Formula, Space group, System, Theory, Density of states within about 0.2 eV of the Fermi level [states/eV per atom]
TiMoPdSi3, Amm2, same cell size and shape as TiMoNiSi3, PBEsol, 0.703
ZrTa2C3, I4/mmm, "ε_[100] = +2.4%, uniaxial", optB88-vdW, 0.307